AgLa₄GeN in Cmcm, orthorhombic; r2SCAN meta-GGA (remark: metallic, and in good metals electrons carry most of the heat); bulk over shear modulus 2.50; longitudinal sound speed 3.90 km/s; transverse sound speed 1.99 km/s; mean sound speed 2.23 km/s; Debye temperature 219 K; minimum lattice thermal conductivity 0.48 W/(m K)
Sb₁₀Se₃ in R3̄m, rhombohedral; r2SCAN+rVV10; volume 29.4 Å³ per atom
CoFeYGe₂ in I4̄m2, tetragonal; r2SCAN meta-GGA; energy of formation -0.48 eV per atom
Al₆Ru₅ in Immm, orthorhombic; r2SCAN meta-GGA; nearest neighbours (Ru–Al) 2.53 Å
Sr₂RaSe₃ in P3̄m1, trigonal; HSE06 hybrid DFT; calculated band gap 2.93 eV
LaAu4In in F-43m; r2SCAN meta-GGA; absorption of a small sphere in water (400 to 700 nm) 16 μm²/μm³; absorption of a small sphere in water (700 to 1350 nm) 2.7 μm²/μm³
ZnRuFeTa in F4̄3m, cubic; r2SCAN meta-GGA; net moment 0.00 μB per atom
C6H16Cl4N4Pt in P21/c; r2SCAN+rVV10; distance to the next valence band 0.00 eV
Hf2TiAlN in P4/mmm; r2SCAN meta-GGA; plasma frequency 2.25 eV; rms Fermi velocity 3.24 ×10⁵ m/s; resistivity times mean free path 33.1 ×10⁻¹⁶ Ω m²; lowest plasma frequency 2.08 eV; highest plasma frequency 2.55 eV; resistivity times mean free path along best axis 24.7 ×10⁻¹⁶ Ω m²
ScBi₃O₆ in R3̄, rhombohedral; GW (G0W0@r2SCAN); calculated least direct gap 3.88 eV; quasiparticle weight at valence top 0.76; quasiparticle weight at conduction bottom 0.81; calculated band gap with spin-orbit coupling 3.48 eV; calculated least direct gap with spin-orbit coupling 3.61 eV
Cs3Ag3As2 in R-3m; HSE06 hybrid DFT; calculated band gap 1.96 eV
AuFeLa₂C in P4/mmm, tetragonal; r2SCAN meta-GGA; bulk modulus 87 GPa
CeSr₂Rb₃O₆ in C2/m, monoclinic; r2SCAN meta-GGA; site moments (Ce) 0.04 μB
Au₂Ag₂PtPd₂ in C2/m, monoclinic; r2SCAN meta-GGA; elastic constant (C44) 57.0 GPa; elastic constant (C55) 39.4 GPa; elastic constant (C66) 63.1 GPa; elastic constant (C15) -21.5 GPa; elastic constant (C25) 1.4 GPa; elastic constant (C35) 23.2 GPa
RuThAsN in P4/nmm, tetragonal; r2SCAN meta-GGA; energy of formation -1.34 eV per atom
LaTaIr2Al in I-4m2; r2SCAN meta-GGA; interband ε2 (3 eV) 16; interband ε2 (5 eV) 13
Ir₉FeHf₂ in P4/mmm, tetragonal; r2SCAN meta-GGA; calculated band gap 0.00 eV
SnAg₂SiS₄ in Pmn2₁, orthorhombic; r2SCAN shifted to the HSE06 gap; refractive index at 589 nm (along a) 3.09; refractive index at 589 nm (along b) 2.65; refractive index at 589 nm (along c) 2.74
AlZrRu₂ in P4/mmm, tetragonal, 99Ru Mössbauer spectrum; r2SCAN meta-GGA; isomer shift against Ru metal (Ru) -0.28 mm/s; quadrupole coupling (Ru) -0.19 mm/s; field gradient Vzz (Ru) -2.51 ×10²¹ V/m²; field gradient's asymmetry (Ru) 0.00
potassium closo-dodecaborate in Fm3̄, cubic; r2SCAN meta-GGA; field gradient's asymmetry (H) 0.06; quadrupole coupling size (H) 0.136 MHz; highest NQR line (H) 0.104 MHz
NiZr₅Sb₉ in P4/n, tetragonal; r2SCAN meta-GGA; volume 23.1 Å³ per atom
Pu₂AgS₄ in Fd3̄m, cubic; r2SCAN+rVV10; interband ε2 (0.5 eV) 2.0; interband ε2 (0.75 eV) 3.9; interband ε2 (1 eV) 3.5; interband ε2 (1.25 eV) 3.1; interband ε2 (1.5 eV) 3.6; interband ε2 (2 eV) 3.7
C₁₄H₁₄N₂O₄S in P1̄, triclinic; r2SCAN+rVV10; electron mass (at 23° from [110]) 24 m_e
CrMg₂BiO₆ in Cmcm, orthorhombic; r2SCAN+U; net moment 0.10 μB per atom